First-principles data

Crystal, System, Method, Remark, Result
amorphous InGaO_x (In/Ga = 3/1), "O atom (bonded to 3 In and 1 Ga; to 2 In and 1 Ga without the defect; 3.60 Å from the defect) at an O vacancy with one H 2.3 Å away (charge -1; as H on metal; the missing O was bonded to 4 In; the metals nearest to the vacant site are Ga at 1.6 Å, In at 2.2 Å, In at 2.3 Å, In at 2.6 Å and In at 3.7 Å)", r2SCAN, "not checked against measurements; a learned potential made the glass; it may ionize in a larger cell; metals trap two of the electrons, and in HSE06 such forms are almost never as stable as charge +1; without the cell's charged background, about 0.2 eV higher per unit of positive charge; with the core hole its sign may differ", O 1s BE shift (initial state only) vs. mean O BE of the defect-free film 0.67 eV; defect-induced initial-state shift in the O 1s binding energy of the same atom 0.18 eV
"Si(111), with one H on each top Si atom", "band of the rock of CH3 bonded to Si (the higher in wavenumber of 2 such; 3 modes per cell) at the reacting site after the step Si-H* + SiMe3(NMe2) → Si-SiMe3* + HNMe2, 1.2 nm² cell", r²SCAN+rVV10, the product may have lower forms, harmonic frequency ω of the band's lowest-frequency mode 847 cm⁻¹; harmonic wave number of the uppermost mode in the band 851 cm⁻¹
zinc at the coincidence-lattice interface of rhodium (111) with the nitrogen-terminated (111) face of TiN, "most favorable segregation site, 1 solute per 1.00 nm², supercell with 16:13 surface cells, rotation angle 13.9°, in-plane strains in TiN of -0.4% and -0.4%", r2SCAN, "an idealized interface, with no sites tried inside the TiN", nearest N neighbour distance from the Zn solute 2.31 Å; nearest Rh neighbour distance from the Zn solute 2.58 Å; Bader partial charge of the Zn impurity atom 0.68 e; Zn solute Voronoi volume 13.0 Å3
α-cristobalite SiO2(101) with a single-silanol density of 4.9 nm⁻², "band of the O-C stretch of CH3 bonded to O (2 modes per cell) at the reacting site after the step O-H* + Si(nPr)(OMe)3 → O-Si(nPr)(OMe)2* + MeOH, 1.6 nm² supercell", r²SCAN+rVV10, the product may have lower forms, average bond length for the stretching mode 1.433 Å; Cartesian IFC between the bonded atoms in the bond direction 20.0 eV/Å²; contrib. of named motion to band 68 %
Fe-doped 180° (010) domain wall (Fe on the Hf site) in the polar orthorhombic Pca2_1 phase of Hf0.5Zr0.5O2, "X2^- mode changes sign across the DW, polar layers unshifted (locally Pbca), [001] layered cation ordering, q = -1, site (0, 0, 0) in the nonpolar reference cell, 1 defect/53 Å² of DW, DW motion by O shifts across the cation plane", PBEsol on r²SCAN+rVV10 geometries, not checked against measurements, "domain-wall propagation barrier in the absence of the defect, at equal wall area 0.729 eV"
amorphous In-Zn oxide (In:Zn = 1:5), "O atom (neighbours Zn at 1.96 Å (which has 4 O), Zn at 2.01 Å (4 O), Zn at 2.04 Å (4 O), In at 2.17 Å (3 O); 2.91 Å from the defect) at an O vacancy (charge 0; the missing O was bonded to 2 In and 2 Zn; nearest metals In at 1.7 Å, Zn at 1.9 Å, Zn at 2.1 Å, In at 2.9 Å and Zn at 3.2 Å)", r2SCAN, such values missed their lab check; a learned potential made the glass; it may ionize in a larger cell, nuclear quadrupole coupling constant C_Q of ¹⁷O -0.90 MHz; electric field gradient asymmetry parameter 0.39
α-Sb2Te3, manganese interstitial, r²SCAN+rVV10, a lower state may be missing, unpaired-electron count n_unp at a net charge of +2 5; Mn local moment for q = +2 (PAW sphere) 4.28 μB
Zr-O bond breaking by OH⁻(aq) in ZrO2 modeled as a ZrF3-OZr(OH)3 cluster, "extra explicit H2O: 3, etchant: 1 mol/L, reaction type: hydrolysis", PBE0-D3(BJ)/SMD//B3LYP-D4, "this method missed its lab check; includes the metal's uptake of water; the metal may hold too few waters; forms with a further bridge, which can be much lower, were left out", free energy of the pre-reaction complex with respect to the isolated reactants at 25 °C -131.7 kJ mol⁻¹; G(TS) − ΣG(isolated reactants) for Zr–O bond cleavage at 25 °C -75.2 kJ mol⁻¹